With mTASK, we obtain for CaMg2NBi [P4/mmm] (on the lattice of CaMg2NSb) a median energy of the optical transitions of 4.749 eV.